ωB97M-V/SMD//B3LYP-D4 with no outer waters run on [Ge(C₆H₄O₂)(H₂O)](aq), trigonal pyramidal, singlet, ligand bound by 2 phenolic O; ligand, in any protonation state: catecholate finished: IAO charge on Ge = 0.92 e, intrinsic atomic orbital charge on the catecholate ligand = -1.10 e, q_IAO(H2O ligand) = 0.18 e, max q_IAO(H) = 0.436 e
DFT-PBEsol run on low-cristobalite SiO₂(101) (single-silanol coverage: 4.9 nm⁻²), band of the umbrella of CH3 bonded to O (2 modes per cell) at the reacting site after the step O-Hf(OMe)3* + H2S → O-Hf(OMe)2(SH)* + MeOH (earlier: Hf(OMe)4 monomer binds at O-H and loses OMe as MeOH), cell area 1.6 nm² (remark: not checked against measurements; the product may have lower forms) finished: integrated IR absorption intensity per cell, polarised along the surface normal = 0.3 km/mol
r2SCAN+rVV10 run on Y–Ge co-doped polar o-phase HfO₂ (Pca2_1) with Y on 12.5% and Ge on 6.25% of cation sites, compensated by vacancies on 3.12% of O sites, fully relaxed Hf₂₆Y₄Ge₂O₆₂ supercell, one special quasi-random structure (remark: not checked against measurements) finished: isotropic aggregate bulk modulus, (KV + KR)/2 = 198 GPa, Hill shear modulus, GH = 91 GPa
DFT-HSE06 run on HfZrO₄ (HZO) in P2₁, La_Zr, ordered alloy (remark: less sure for a partly filled d or f shell; the host's gap may be too narrow; not checked against measurements) finished: (+/-) charge transition level above the VBM = 0.84 eV, (+/-) charge transition level below the CBM = 4.89 eV
DFT-r2SCAN run on Ru in Fm-3m, in shear on (110) along [1-10], other stresses relaxed (remark: past the first instability in r2SCAN) finished: Ru–Ru distance for the most elongated Ru–Ru neighbor pair under 14% shear strain = 2.782 Å, Ru–Ru distance for the most elongated Ru–Ru neighbor pair under 17.5% shear strain = 2.813 Å, Ru–Ru distance for the most elongated Ru–Ru neighbor pair under 21% shear strain = 2.845 Å, Ru–Ru distance for the most elongated Ru–Ru neighbor pair under 24.5% shear strain = 2.880 Å, Ru–Ru distance for the most elongated Ru–Ru neighbor pair under 26.4% shear strain = 2.900 Å, Ru–Ru distance for the most elongated Ru–Ru neighbor pair under 28% shear strain = 2.918 Å
rev-vdW-DF2//r2SCAN+rVV10 run on 2×1-reconstructed Ge(001), otherwise H-terminated, reaction C3H7* → H* + C3H6(g) (β-hydride elimination; the group's β H atom goes to the Ge atom that bore the alkyl) at the two atoms of one dimer (Ge-C3H7 and Ge-H), 2.56 nm² surface cell (remark: not checked against measurements) finished: reaction energy with products at infinite separation = 1.35 eV, reaction energy ΔE before by-product desorption, products adsorbed = 1.15 eV, energy of desorption of the gaseous product = 0.21 eV
RPBE//r2SCAN+rVV10 run on GaAs(110) with Ga-OH and As-H surface groups, one on each top Ga and As atom, reaction O-H* + Si2Cl6 → O-Si(SiCl3)Cl2* + HCl (first ligand exchange; SiCl3 = trichlorosilyl), 1.35 nm² surface cell (remark: r2SCAN+rVV10 missed its lab check on barriers; a lower path may exist) finished: forward barrier, highest climb from a minimum to a saddle point = 0.07 eV, transition-state energy relative to the separated reactants = 0.83 eV, reverse reaction barrier relative to the adsorbed product state = 0.78 eV, energetic span δE, max(Ej − Ei) with state j after state i, desorption included = 0.83 eV
DFT-PBEsol run on 4H-silicon carbide, Ag_Si, 4H phase, h site of the Si sublattice, -1 charge state, spin moment 2 μB (remark: rough, as its electronic state depends on the k-points) finished: d_Ag–C (2 nearest C) = 2.11 Å, Ag–C distance (3rd to 4th nearest C atoms) = 2.13 Å
DFT-HSE06 run on zinc-blende CdTe in F-43m, interstitial Zn (remark: a lower state may be missing; spin-orbit coupling matters here, and is left out; this method missed its lab check) finished: (2+/0) charge transition level above the VBM = 1.27 eV, (2+/0) charge transition level below the CBM = 0.31 eV
DD-PBE0 on HSE06 geometries run on 2H-aluminum nitride, Pt_Al, charge 0, spin 3/2, about C3v symmetry, nucleus: Al with 4 N at 1.87 to 1.89 Å, 3.1 Å from the atom with the most spin, mean of 3 alike finished: aluminum-27 nuclear quadrupole coupling eQV_zz/h = 2.62 MHz, net unpaired spin inside the atomic Voronoi polyhedron = 0.008 electrons
ωB97X-D3(BJ) run on the gas-phase insertion SiH(CH3)3 + SiF2 → CH3SiH(CH3)SiF2CH3 finished: Hirshfeld charge on the less positive Si at the reaction site in the product = 0.26 e, Hirshfeld charge on the more positive Si at the reaction site in the product = 0.41 e
r2SCAN+rVV10 run on Nb on Mo's site beside O on Te's site in free-standing monolayer 2H-MoTe₂ (remark: a lower bound, as the guest's own compounds aren't counted; not checked against measurements) finished: formation energy in the neutral charge state (Mo-rich, bcc Nb and O₂ gas as the Nb and O reservoirs) = -3.12 eV, formation energy in the neutral charge state (Te-rich, bcc Nb and O₂ gas as the Nb and O reservoirs) = -3.45 eV
RPBE//rev-vdW-DF2 run on bond-breaking step that turns adsorbed CH₃O into adsorbed CH₃ plus oxygen adatom on Co/Si-terminated CoSi₂(110) (remark: not checked against measurements) finished: reaction energy for separately adsorbed reactants and products = -0.98 eV
harmonic transition-state theory on r2SCAN+rVV10//rev-vdW-DF2 run on dissociation step *Ti(C₆H₆)₂(NH₃) → *Ti(C₆H₆)₂ + *NH₃ on the (100) facet of TiN terminated by both N and Ti (remark: the same calculation in rev-vdW-DF2 missed its lab check on barriers) finished: log10(k1/s⁻¹), forward step, T = 200 °C = 11.2, log10(k1/s⁻¹), forward step, T = 300 °C = 11.4, log10(k1/s⁻¹), forward step, T = 400 °C = 11.6, log10 of the reverse reaction rate per site in s⁻¹ at unit coverages and 300 °C = 2.5
PBE0-D3(BJ)/SMD//B3LYP-D4 run on H₃PO₄ + Ge(GeH₃)₃(OGeH₃) → P(O)(OH)₂(OGe(GeH₃)₃) + GeH₃(OH) in water, pure water as a continuum only, non-dissociated solutes at 1 mol/L (remark: checked against only a few measurements) finished: ΔG at 25 °C = -20.5 kJ/mol
PBE0-D3(BJ)//ωB97X-D3(BJ) run on gas-phase silylation reaction SiH₂I₂ + SiHCl₃ → SiH₂ISiCl₃ + HI (remark: not checked against measurements) finished: enthalpy of the singlet transition state relative to the separated reactants at 298 K = 203.6 kJ/mol
DFT-PBEsol run on Al₃Sc (scandium trialuminide) in Pm3̄m, L1₂, equal biaxial tensile strain within (111), zero stress normal to the plane (remark: past the first instability in r2SCAN) finished: average biaxial true stress at 12% equibiaxial strain = 12.8 GPa, average biaxial true stress at 14% equibiaxial strain = 13.3 GPa, average biaxial true stress at 16% equibiaxial strain = 13.7 GPa, average biaxial true stress at 18% equibiaxial strain = 13.9 GPa, average biaxial true stress at 20% equibiaxial strain = 14.1 GPa, average biaxial true stress at 22% equibiaxial strain = 14.1 GPa
r2SCAN + transition-state theory run on an O vacancy holding two H in amorphous In-Ga-Zn oxide (In:Ga:Zn = 1:1:4), mean over sites (remark: a learned potential made the glass; not checked against measurements) finished: common logarithm of the lowest-barrier rate per second for one of two metal-bound H moving to form a hydroxyl, the other H staying on metal, q = 0, 100 °C = -4.9, common logarithm of the lowest-barrier rate per second for one of two metal-bound H moving to form a hydroxyl, the other H staying on metal, q = 0, 250 °C = 0.1, common logarithm of the lowest-barrier rate per second for one of two metal-bound H moving to form a hydroxyl, the other H staying on metal, q = 0, 400 °C = 3.0
r2SCAN on HSE06 geometries run on diamond cubic Si in Fd-3m, Zn on Si's site next to interstitial Cr, charge +1, spin 3/2, about C3v symmetry, nucleus: Zn with 4 Si at 2.28 to 2.55 Å and 1 Cr at 2.45 Å, part of the defect, 2.45 Å from the atom with the most spin (remark: may be spin-contaminated; rough, as it's sensitive to the k-mesh; the isotropic part lacks core polarization) finished: isotropic part of the zinc-67 hyperfine coupling = 2.22 MHz, b(⁶⁷Zn) (hyperfine convention A∥ = a + 2b) = 1.74 MHz
rev-vdW-DF2 run on Hf(HCl)(NH2)Cl adsorbed on Hf/N-terminated HfN(100) (remark: some starts fell apart, so it may be short-lived) finished: intramolecular Hf–N bond length of the adsorbed species = 2.17 Å, intramolecular N–H bond length of the adsorbed species = 1.03 Å
r2SCAN+rVV10 run on Bi/Sc co-doped BaTiO₃ perovskite (2 Bi replacing Ba and 2 Sc replacing Ti per 8 f.u.), single SQS, zero stress, space group Cm, pseudocubic a ≤ b ≤ c (remark: this method missed its lab check; the cell is polar, so this may be a frozen ferroelectric's response) finished: soft-mode wavenumber along a = 71 cm⁻¹, frequency of the soft mode polarized along b = 71 cm⁻¹, frequency of the soft mode polarized along c = 168 cm⁻¹, soft-mode fraction of the ionic dielectric tensor component ε_ion,aa = 0.14, relative contribution of the soft mode to the lattice dielectric constant along b = 0.14, ratio of the soft-mode dielectric strength to the ionic permittivity along c = 0.34
LAK on r2SCAN geometries run on amorphous In-Ga-Zn oxide (In:Ga:Zn = 4:1:1), O atom (bonded to 2 In and 1 Ga at 1.85 to 2.49 Å), defect-free, quenched sample 7 (remark: such values missed their lab check; a learned potential made the glass) finished: C_Q(¹⁷O) = 3.79 MHz
transition-state theory on RPBE//r2SCAN+rVV10 run on β-Si₃N₄(0001) slab covered with 6.0 Cl/nm² and 6.0 NH/nm², etch step (*N)SiCl3 + Cl2(g) → *NCl + SiCl4(g) (Cl2 breaking the last Si-N back bond; once the site has reacted with 2 HCl), 1.50 nm² surface cell (remark: r2SCAN+rVV10 missed its lab check on barriers; a lower path may exist; includes the strain of a crowded layer) finished: log10 of the reaction rate per free site in s⁻¹ from the gas phase at 1 Torr and 25 °C = -37.5, log10 of the reaction rate per free site in s⁻¹ from the gas phase at 1 Torr and 250 °C = -20.4, log10 of the reaction rate per free site in s⁻¹ from the gas phase at 1 Torr and 600 °C = -11.2
rev-vdW-DF2 run on CH₃ adsorbed at 4.0 N(CH₃)₂ nm⁻² precoverage on the Si-terminated tetragonal WSi₂(112) surface, surface cell area 1.24 nm² finished: total net Bader charge summed over the adsorbate atoms = -0.65 e, ΔΦ_ads = -0.02 eV, top harmonic vibrational frequency of the adsorbed species = 3042 cm⁻¹